Calculated properties

- YAuGa [Pnma, no. 62], wavelength: 633, thickness: 10: PBE, from the optical spectrum plasma energy of the free electrons 3.95 eV
- BaMgIn3 [I-4m2, no. 119], wavelength: 250, thickness: 10: PBEsol, from the optical spectrum plasma energy of the free electrons 3.80 eV
- HfNbP [Pnma, no. 62]: r2SCAN, from the optical spectrum plasma energy of the free electrons 3.44 eV
- CsTaTe3 [P63/mmc], wavelength: 633, thickness: 10: r2SCAN, from the optical spectrum plasma energy of the free electrons 1.04 eV